Calculated properties

crystal & system & functional & remark & result \\
\hline
α-cristobalite SiO2(101) with 4.9 NH2 per nm² & etch step (*O)3Si(NH2) + HF(g) + NH3(g) → (*O)2SiF(NH2) + *OH + NH3(g) (HF breaking the Si-O back bond, with NH3 as the proton's relay), 1.63 nm² cell & r²SCAN+rVV10 & the surface is metastable, as it has a lower form & highest occupied level of the slab relative to the vacuum level before reaction -5.93 eV; lowest unoccupied level of the slab relative to the vacuum level before reaction -0.50 eV; vacuum-aligned highest occupied level of the product slab, free of gaseous products -5.93 eV; slab LUMO energy vs. vacuum after reaction, with any gas-phase product removed -0.69 eV \\
TiO$_{2}$(101) (anatase, clean surface) & etch step *TiBr2 + HBr(g) → *TiBr2-Br + H (on 1 O) (HBr splitting its H-Br bond; once the site has reacted with 2 HBr), in-plane cell area of 1.16 nm² & r²SCAN+rVV10 & the reference surface relaxed to a lower form; the site starts with other ligands than the equation's & highest occupied level of the slab relative to the vacuum level before reaction -7.54 eV; lowest unoccupied level of the slab relative to the vacuum level before reaction -5.54 eV \\
Si(111) with a monolayer of F (one on each outermost Si atom) & etch step (*Si)SiF3 + HCl(g) → *SiH + SiClF3(g) (HCl breaking the last Si-Si back bond; once the site has reacted with 2 F2), in-plane cell area of 1.15 nm² & r²SCAN+rVV10 & an adsorbed atom starts beneath the surface; its k-points omit Γ, so the gap may be too wide; may include the relief of strain in an etched pit; other bonds change too; the product probably lies well above its usual form & vacuum-aligned highest occupied level of the product slab, free of gaseous products -6.85 eV; slab LUMO energy vs. vacuum after reaction, with any gas-phase product removed -5.34 eV \\
hydroxylated α-Al2O3(0001), with 5.1 terminal OH and 5.1 bridging OH per nm² & reaction O-H* + HfCl4 → O-HfCl3* + HCl (first ligand exchange), simulation cell of area 1.37 nm² & r²SCAN+rVV10 & - & highest occupied level of the slab relative to the vacuum level before the reaction -7.48 eV; slab LUMO energy relative to vacuum before the reaction step -1.76 eV; change in outward dipole moment per cell from the initial surface to the transition state -0.20 e Å \\
amorphous HfO2 with 6.7 OH per nm² & full inhibitor layer of (tert-butyl)(dimethylamino)dimethylsilane (bound by SiMe2(tBu)(NMe2) + H* → SiC6H15* + C2H7N), 1.19 nm² cell, 1.7 molecules per nm² & r²SCAN+rVV10 & one patch of a glass that a learned potential made; this layer may not form & HOMO level of the slab relative to vacuum -5.69 eV; energy of the slab's lowest empty electronic level with the vacuum level at zero -1.40 eV \\
hydroxylated wz-ZnO(0001) with a bridging OH density of 5.6 nm⁻², after 5.5 nm⁻² of the OH were replaced by F & cell area 1.08 nm² & r²SCAN+rVV10 & the polar slab has an unscreened field & slab VBM vs. vacuum -6.82 eV; lowest empty electronic level of the slab, measured from vacuum -5.18 eV \\
amorphous Si3N4 with 4.3 NH2 and 4.3 NH per nm² & etch step (*N)2SiF2 + H2O(g) → (*N)SiF2(OH) + *NH (H2O breaking the Si-N back bond; once the site has reacted with 1 HF; the site also has a dative bond to *NH), at the Si that starts bonded to F at 1.64, F at 1.68, N at 1.86, N at 1.96 and N at 1.97 Å, whose 1.96 Å bond breaks, 1.16 nm² cell & r²SCAN+rVV10 & one patch of a glass that a learned potential made; one site of one small amorphous model; the surface is metastable, as it has a lower form & highest occupied level of the slab relative to the vacuum level before reaction -5.22 eV; lowest unoccupied level of the slab relative to the vacuum level before reaction -1.50 eV \\
monolayer MoS$_{2}$ with 0.7 S atoms per nm² each replaced by 2 O & cell area 1.40 nm² & r²SCAN+rVV10 & - & slab VBM vs. vacuum -6.44 eV; lowest empty electronic level of the slab, measured from vacuum -4.79 eV \\